Within ωB97M-V//ωB97X-D3(BJ), dissociative electron attachment to gas-phase RhFCl2 yielding RhFCl⁻ + Cl (remark: not checked against measurements) is found to have a 0 K thermochemical threshold energy of -1.07 eV.
the gas-phase dissociative ionization e⁻ + AlMe2(GeH3) → AlMe2⁺ + GeH3 + 2 e⁻ was studied in CCSD(T)//ωB97X-D3(BJ) (remark: not checked against measurements), where its 0 K thermochemical threshold energy equals 9.20 eV.
Mg–O bond cleavage on electron attachment to gas-phase MgO giving O⁻ and neutral Mg was studied in PBE0-D3(BJ)//ωB97X-D3(BJ) (remark: not checked against measurements), where its 0 K thermochemical threshold energy equals 0.93 eV.
the electron-impact fragmentation of InCl3 gas into the cation InCl2⁺ and the atomic anion Cl⁻ was studied in r²SCAN-D4//ωB97X-D3(BJ) (remark: not checked against measurements), where its 0 K thermochemical threshold energy equals 8.27 eV.
Within CCSD(T)//ωB97X-D3(BJ), the gas-phase dissociative ionization e⁻ + SiF(NHMe) → SiF + NHMe⁺ (rearranged) + 2 e⁻ (remark: not checked against measurements) is found to have a 0 K thermochemical threshold energy of 10.38 eV.
Within r²SCAN-D4//ωB97X-D3(BJ), the electron-impact fragmentation of SnF2Br gas into the cation SnF2⁺ and the atomic anion Br⁻ (remark: not checked against measurements) is found to have a 0 K thermochemical threshold energy of 8.88 eV.
the gas-phase dissociative electron attachment e⁻ + SiCpF → SiCp + F⁻ was studied in PBE0-D3(BJ)//ωB97X-D3(BJ) (remark: not checked against measurements), where its 0 K thermochemical threshold energy equals 2.88 eV.
the gas-phase dissociative electron attachment e⁻ + InMe2(SiCl3) → InMe(SiCl3) + CH3⁻ was studied in PBE0-D3(BJ)//ωB97X-D3(BJ) (remark: not checked against measurements), where its 0 K thermochemical threshold energy equals 2.64 eV.
the gas-phase dissociative ionization e⁻ + TiOI2 → TiOI + I⁺ + 2 e⁻ was studied in CCSD(T)//ωB97X-D3(BJ) (remark: not checked against measurements; some of this molecule's thresholds have a large triples correction; includes a large, rough spin-orbit shift), where its 0 K thermochemical threshold energy equals 13.42 eV.
Within r²SCAN-D4//ωB97X-D3(BJ), the gas-phase dissociative electron attachment e⁻ + YCl3(OH2) → YCl3⁻ + H2O (remark: not checked against measurements) is found to have a 0 K thermochemical threshold energy of -0.42 eV.
Within PBE0-D3(BJ)//ωB97X-D3(BJ), dissociative electron attachment to gas-phase ZrBr4 yielding ZrBr3⁻ + Br (remark: not checked against measurements; a ground state's spin is unsure) is found to have a 0 K thermochemical threshold energy of 2.68 eV.
the gas-phase dissociative electron attachment e⁻ + Rh(allyl)(CO)3 → Rh(CO)3⁻ + allyl was studied in ωB97M-V//ωB97X-D3(BJ) (remark: not checked against measurements), where its 0 K thermochemical threshold energy equals 0.15 eV.
Within ωB97M-V//ωB97X-D3(BJ), the gas-phase dissociative ionization e⁻ + Ir(thd) → Ir⁺ + thd + 2 e⁻ (thd: 2,2,6,6-tetramethyl-3,5-heptanedionato) (remark: not checked against measurements; includes a large, rough spin-orbit shift; a ground state's spin is unsure) is found to have a 0 K thermochemical threshold energy of 12.06 eV.
Within r²SCAN-D4//ωB97X-D3(BJ), the gas-phase electron-impact dissociative ionization Ru(CO)4(PF3) + e⁻ → PF3⁺ + Ru(CO)4 + 2e⁻ (remark: not checked against measurements) is found to have a 0 K thermochemical threshold energy of 12.53 eV.
the gas-phase ion-pair formation e⁻ + AlMe2(NMe3) → AlMe(NMe3)⁺ + CH3⁻ + e⁻ was studied in CCSD(T)//ωB97X-D3(BJ) (remark: not checked against measurements), where its 0 K thermochemical threshold energy equals 8.28 eV.
the gas-phase dissociative electron attachment e⁻ + ZnMe(OEt) → ZnMe⁻ + OEt was studied in r²SCAN-D4//ωB97X-D3(BJ) (remark: not checked against measurements; a structure keeps a stray imaginary mode), where its 0 K thermochemical threshold energy equals 2.80 eV.
the polar dissociation of an isolated RhH(PF3)2 molecule to RhH(PF3)⁺ and PF3⁻ by electron impact was studied in r²SCAN-D4//ωB97X-D3(BJ) (remark: not checked against measurements), where its 0 K thermochemical threshold energy equals 9.81 eV.
Within B2GP-PLYP-D3(BJ)//ωB97X-D3(BJ), the gas-phase dissociative ionization e⁻ + GaMe2(OMe) → GaMe2 + OCH3⁺ (rearranged) + 2 e⁻ (remark: not checked against measurements) is found to have a 0 K thermochemical threshold energy of 11.30 eV.
the gas-phase ion-pair formation e⁻ + ICl3 → ICl2⁺ + Cl⁻ + e⁻ was studied in r²SCAN-D4//ωB97X-D3(BJ) (remark: not checked against measurements), where its 0 K thermochemical threshold energy equals 7.21 eV.
the gas-phase ion-pair formation e⁻ + SnMe3F → SnMe3⁺ + F⁻ + e⁻ was studied in B2GP-PLYP-D3(BJ)//ωB97X-D3(BJ) (remark: not checked against measurements), where its 0 K thermochemical threshold energy equals 8.24 eV.
the gas-phase dissociative electron attachment e⁻ + Si(OMe)(OEt) → Si(OEt) + OCH3⁻ was studied in r²SCAN-D4//ωB97X-D3(BJ) (remark: not checked against measurements), where its 0 K thermochemical threshold energy equals 3.12 eV.
Within ωB97M-V//ωB97X-D3(BJ), dissociative electron ionisation of an isolated SbBr2(NH2) molecule into SbBr(NH2)⁺, atomic bromine and 2 outgoing electrons (remark: not checked against measurements) is found to have a 0 K thermochemical threshold energy of 10.06 eV.
Within PBE0-D3(BJ)//ωB97X-D3(BJ), ion-pair production in the gas phase (e + GeH2(OH2) → H2O⁺ + GeH2⁻ + e) (remark: not checked against measurements) is found to have a 0 K thermochemical threshold energy of 11.76 eV.
the gas-phase dissociative ionization e⁻ + CoF(OH) → CoF⁺ + OH + 2 e⁻ was studied in PBE0-D3(BJ)//ωB97X-D3(BJ) (remark: not checked against measurements), where its 0 K thermochemical threshold energy equals 12.82 eV.
the gas-phase dissociative ionization e⁻ + YCl3(OMe2) → YCl3 + Me2O⁺ + 2 e⁻ was studied in ωB97M-V//ωB97X-D3(BJ) (remark: not checked against measurements), where its 0 K thermochemical threshold energy equals 11.16 eV.
the gas-phase electron-impact dissociative ionization Si(OH)2 + e⁻ → OH⁺ + Si(OH) + 2e⁻ was studied in ωB97M-V//ωB97X-D3(BJ) (remark: not checked against measurements), where its 0 K thermochemical threshold energy equals 18.39 eV.
Within r²SCAN-D4//ωB97X-D3(BJ), the electron-impact fragmentation of CrF3 gas into the cation CrF2⁺ and the atomic anion F⁻ (remark: not checked against measurements) is found to have a 0 K thermochemical threshold energy of 11.21 eV.
the gas-phase dissociative electron attachment e⁻ + FeCpH(CO)2 → FeH(CO)2⁻ + Cp was studied in B2GP-PLYP-D3(BJ)//ωB97X-D3(BJ) (remark: not checked against measurements; the double hybrid and the other functionals disagree), where its 0 K thermochemical threshold energy equals 3.84 eV.
the gas-phase dissociative electron attachment e⁻ + SnCl4(SMe2) → SnCl3(SMe2)⁻ (as loosely held pieces) + Cl was studied in ωB97M-V//ωB97X-D3(BJ) (remark: not checked against measurements), where its 0 K thermochemical threshold energy equals -0.39 eV.
Within B2GP-PLYP-D3(BJ)//ωB97X-D3(BJ), the gas-phase dissociative ionization e⁻ + TiF3(NH3) → TiF3⁺ + NH3 + 2 e⁻ (remark: not checked against measurements) is found to have a 0 K thermochemical threshold energy of 10.40 eV.
the gas-phase dissociative electron attachment e⁻ + SiCl2(OiPr) → SiCl(OiPr) + Cl⁻ was studied in PBE0-D3(BJ)//ωB97X-D3(BJ) (remark: not checked against measurements), where its 0 K thermochemical threshold energy equals -0.66 eV.
dissociative electron attachment to gas-phase Rh(O)H yielding RhH⁻ + O was studied in ωB97M-V//ωB97X-D3(BJ) (remark: not checked against measurements), where its 0 K thermochemical threshold energy equals 2.73 eV.